| Formula | Space group | System | Functional | Remark | Result |
|---|---|---|---|---|---|
| amorphous In-Ga oxide (In:Ga = 2:1) | - | In atom (bonded to 6 O; to 5 O without the defect; 3.30 Å from the defect) at an O vacancy holding one H (charge +1; as H on metal; the missing O was bonded to 4 In; nearest metals In at 2.0 Å, In at 2.3 Å, In at 2.4 Å, In at 2.5 Å and In at 3.3 Å) | LAK on r2SCAN geometries | such values missed their lab check, which had only other elements; a learned potential made the glass; includes a lasting rearrangement of the glass | nuclear quadrupole interaction constant C_Q(¹¹⁵In) -219 MHz |
| sinoite (Si2N2O) | - | nitrogen–boron complex (N_O–B_Si), charge-state-specific ground-state geometry | DD-r2SCAN | the supercell may bias an open shell's anisotropy; not checked against measurements | dE_f/dε_∥ ((001) biaxial strain, tension positive, charge state +1, E_F = E_VBM) 8 meV/%; dE^f/dε under [100] uniaxial tension, charge state +1, E_F = E_V 22 meV/% |
| Si-H cleavage, SiH2(CH3)-H cluster for H-rich SiC or SiCO, HF2⁻, aqueous | - | associative pathway, 3 additional explicit waters, etchant concentration 1 mol/L | ωB97M-V/C-PCM//B3LYP-D4 | this method missed its lab check; in ωB97M-V/SMD it lies below a neighboring minimum, so is no barrier from that side | ΔG(separated reactants → TS2) for Si–H bond cleavage with transfer of H at 25 °C 78.5 kJ/mol |
| 12.5 cat.% La-doped tetragonal (P42/nmc) HfO2 with charge-compensating vacancies on 3.12% of the oxygen sites and the dopants filling consecutive cation planes perpendicular to the c axis of the polar phase | - | fully relaxed Hf28La4O62 supercell | r2SCAN+rVV10 | the tetragonal cell is distorted, and is tetragonal only on average; the atoms moved further after the cell was relaxed, which leaves some stress | effective CN of La 7.3; mean bond distance of La to its bonded neighbours 2.437 Å; effective CN of Hf 6.6; mean bond distance of Hf to its bonded neighbours 2.134 Å; effective CN of O 3.3; mean bond distance of O to its bonded neighbours 2.148 Å |
| gaseous Co(MeCp)(C4H6) | - | name: (butadiene)(methylcyclopentadienyl)cobalt | PBE0-D3(BJ)//ωB97X-D3(BJ) | not checked against measurements; a ground state's spin is unsure | vertical electron detachment energy of the rearranged anion 0.85 eV |
| the gas-phase protolysis WCl4F + HF → WCl3F2 + HCl | - | - | transition-state theory with Eckart tunneling on ωB97M-V//ωB97X-D3(BJ) | this method missed its lab check on rates; strong spin-orbit coupling is left out | log₁₀ reaction probability per collision (100 °C, high-pressure limit) -3.9; log₁₀ reaction probability per collision (200 °C, high-pressure limit) -3.9; log₁₀ reaction probability per collision (300 °C, high-pressure limit) -3.9; log₁₀ reaction probability per collision (400 °C, high-pressure limit) -3.9 |
| 2D In2Te3 monolayer of the α-In2Se3 structure type | - | relaxation started from the polar configuration with the tetrahedral metal site below the octahedral one | PBEsol | not checked against measurements | valence band maximum with respect to the top-surface vacuum level -5.489 eV; vacuum-aligned CBM (top-side vacuum reference) -4.811 eV |
| diamond cubic Si | Fd-3m | Au on Si's site next to interstitial Li, charge +1, spin 3/2, about C3v symmetry, nucleus: Si with 4 Si at 2.35 to 2.36 Å, 5.86 Å from the atom with the most spin, mean of 3 alike | PBEsol on HSE06 geometries | the ground state is unsure | spin density integrated over the atom's Voronoi cell 0.035 electrons |